Computed values

Formula & System & Method & Remark & Smallest pseudocubic lattice constant [Å] & Intermediate pseudocubic lattice parameter [Å] & Longest pseudocubic lattice parameter [Å] \\
\hline
P42/nmc HfO2 containing 1.56% uncompensated V_O per O site & stress-free, Hf32O63 cell & DFT-LDA & not checked against measurements & 5.000 & 5.000 & 5.099 \\
antipolar orthorhombic (Pbca) HfO2 with Ca on 3.12% of the cation sites and compensating vacancies on 1.56% of the O sites & clamped to the polar phase's (111) plane at +3% biaxial strain, in its own lowest orientation, one quasi-random Hf31CaO63 cell & r2SCAN+rVV10 & not checked against measurements & 5.082 & 5.120 & 5.296 \\
tetragonal ZrO2:Ge (P42/nmc, Ge at 6.25% of cations) & clamped to the polar phase's (001) plane at -3% biaxial strain, in its own lowest orientation, one quasi-random Zr30Ge2O64 cell & r2SCAN+rVV10 & not checked against measurements & 4.891 & 5.137 & 5.269 \\
tetragonal (P42/nmc) phase of ZrO2 doped with Ga on 6.25% of cation sites, with 1.56% of the O sites vacant for charge compensation & stress-free, one quasi-random Zr30Ga2O63 cell & DFT-LDA & not checked against measurements & 5.020 & 5.026 & 5.097 \\
Sc-substituted Pbca Hf0.5Zr0.5O2 (antipolar orthorhombic), Sc/(all cations) = 6.25%, compensating O vacancy site fraction = 1.56% & clamped to the polar phase's (111) plane at +1% biaxial strain, in its own lowest orientation, one quasi-random Hf15Zr15Sc2O63 cell & r²SCAN & not checked against measurements & 5.052 & 5.118 & 5.262 \\
monoclinic Hf0.5Zr0.5O2, space group P21/c, doped with gallium (12.5% of cation sites) and containing 3.12% compensating oxygen vacancies & clamped to the polar phase's (111) plane at -2% biaxial strain, in its own lowest orientation, one quasi-random Hf14Zr14Ga4O62 cell & r²SCAN & not checked against measurements & 5.055 & 5.134 & 5.343 \\
polar o-phase of ZrO2 (Pca2₁) & clamped to the polar phase's (001) plane at +1% biaxial strain, in its own lowest orientation & r2SCAN+rVV10 & not checked against measurements & 5.033 & 5.111 & 5.323 \\
monoclinic ZrO2, space group P21/c, doped with calcium (3.12% of cation sites) and containing 1.56% compensating oxygen vacancies & clamped to the polar phase's (001) plane at +1% biaxial strain, in its own lowest orientation, one quasi-random Zr31CaO63 cell & r2SCAN+rVV10 & not checked against measurements & 5.115 & 5.253 & 5.326 \\
monoclinic (P21/c) ZrO2 where Y and Ce occupy 12.5% and 6.25% of the cation sites and compensating vacancies occupy 3.12% of the O sites & stress-free, one quasi-random Zr26Y4Ce2O62 cell & DFT-LDA & - & 5.171 & 5.183 & 5.319 \\
monoclinic HfO2, space group P21/c, doped with calcium (6.25% of cation sites) and containing 3.12% compensating oxygen vacancies & stress-free, one quasi-random Hf30Ca2O62 cell & GGA-PBEsol & not checked against measurements & 5.123 & 5.174 & 5.296 \\
monoclinic (P21/c) HfO2 where Gd and Si occupy 6.25% and 3.12% of the cation sites and compensating vacancies occupy 1.56% of the O sites & stress-free, one quasi-random Hf29Gd2SiO63 cell & r²SCAN & not checked against measurements & 5.144 & 5.182 & 5.338 \\
tetragonal (P42/nmc) ZrO2 with Gd on 6.25% of the cation sites and F on 3.12% of the anion sites & stress-free, one quasi-random Zr30Gd2O62F2 cell & GGA-PBEsol & not checked against measurements & 5.094 & 5.103 & 5.195 \\
N-doped monoclinic HfO2 (P21/c) with N on 6.25% of anion sites and charge-compensating vacancies on 3.12% of O sites & stress-free, Hf32O58N4 cell & r2SCAN+rVV10 & not checked against measurements & 5.116 & 5.170 & 5.287 \\
tetragonal Hf0.5Zr0.5O2:Ti (P42/nmc, Ti at 37.5% of cations) & stress-free, one quasi-random Ti12Hf10Zr10O64 cell & GGA-PBEsol & not checked against measurements; the tetragonal cell is distorted, and is tetragonal only on average & 4.943 & 4.997 & 5.234 \\
antipolar orthorhombic (Pbca) Hf0.5Zr0.5O2 doped with 6.25 cat.% Ge & clamped to the polar phase's (001) plane at -1% biaxial strain, in its own lowest orientation, one quasi-random Hf15Zr15Ge2O64 cell & r2SCAN+rVV10 & not checked against measurements & 4.968 & 5.059 & 5.225 \\
tetragonal (P42/nmc) HfO2 with Y on 6.25% of the cation sites and Ta on 6.25% of the cation sites & clamped to the polar phase's (001) plane at 0% biaxial strain, in its own lowest orientation, one quasi-random Hf28Y2Ta2O64 cell & r2SCAN+rVV10 & not checked against measurements; the tetragonal cell is distorted, and is tetragonal only on average & 5.030 & 5.077 & 5.239 \\
monoclinic (P21/c) Hf0.5Zr0.5O2 with La on 6.25% of the cation sites, Ce on 3.12% of the cation sites and compensating vacancies on 1.56% of the O sites & stress-free, one quasi-random Zr15Hf14La2CeO63 cell & DFT-LDA & not checked against measurements & 5.102 & 5.206 & 5.233 \\
non-polar orthorhombic (Pbcn) Hf0.5Zr0.5O2 with Sn on 37.5% of the cation sites & stress-free, one quasi-random Sn12Hf10Zr10O64 cell & GGA-PBEsol & not checked against measurements & 4.898 & 5.202 & 5.701 \\
non-polar Pbcn phase of HfO2 & clamped to the polar phase's (001) plane at 0% biaxial strain, in its own lowest orientation & r²SCAN & not checked against measurements & 5.030 & 5.247 & 5.639 \\
tetragonal (P42/nmc) phase of HfO2 doped with Sr on 6.25% of cation sites, with 3.12% of the O sites vacant for charge compensation & clamped to the polar phase's (001) plane at 0% biaxial strain, in its own lowest orientation, one quasi-random Hf30Sr2O62 cell & r2SCAN+rVV10 & not checked against measurements; the tetragonal cell is distorted, and is tetragonal only on average & 5.021 & 5.096 & 5.258 \\
tetragonal (P42/nmc) phase of Hf0.5Zr0.5O2 doped with Gd on 6.25% of cation sites, with 1.56% of the O sites vacant for charge compensation & clamped to the polar phase's (111) plane at -1% biaxial strain, in its own lowest orientation, one quasi-random Hf15Zr15Gd2O63 cell & GGA-PBEsol & not checked against measurements & 5.085 & 5.106 & 5.148 \\
monoclinic (P21/c) ZrO2 where Al and Gd occupy 6.25% and 6.25% of the cation sites and compensating vacancies occupy 3.12% of the O sites & stress-free, one quasi-random Zr28Al2Gd2O62 cell & r²SCAN & not checked against measurements & 5.168 & 5.191 & 5.360 \\
monoclinic (P21/c) ZrO2 with Ti on 6.25% of the cation sites & clamped to the polar phase's (001) plane at +2% biaxial strain, in its own lowest orientation, one quasi-random Zr30Ti2O64 cell & GGA-PBEsol & not checked against measurements & 5.126 & 5.131 & 5.354 \\
monoclinic ZrO2, space group P21/c, doped with aluminum (6.25% of cation sites) and containing 1.56% compensating oxygen vacancies & clamped to the polar phase's (001) plane at -1% biaxial strain, in its own lowest orientation, one quasi-random Zr30Al2O63 cell & r²SCAN & not checked against measurements & 5.004 & 5.223 & 5.348 \\